First-principles data

Calculations on lithium metagermanate [No. 36] with r2SCAN, static, by perturbation theory yield a powder-averaged static SHG coefficient of 0.36 pm/V and a maximum co-polarised NLO coefficient d in the static limit of 0.61 pm/V. With HSE06, we obtain for ordered GaSb<sub>0.5</sub>P<sub>0.5</sub> [No. 115] a calculated energy band gap of 0.82 eV.